- Mo3B2 (P4/mbm, no. 127), Ga-for-B substitution, 1 in 12: r2SCAN meta-GGA DOS within ~0.4 eV of EF 0.503 states/eV per atom
- PtCoCu2Al4 (Pmm2): WC DOS within ~0.4 eV of EF 0.336 states/eV per atom
- rocksalt titanium nitride (Fm-3m, no. 225), Nb-for-Ti substitution, 12.5% Nb: r2SCAN meta-GGA DOS within ~0.4 eV of EF 0.398 states/eV per atom
- alpha-ZrSi (Pnma), neutral Zr vacancy, 32-atom cell: LAK DOS within ~0.4 eV of EF 0.368 states/eV per atom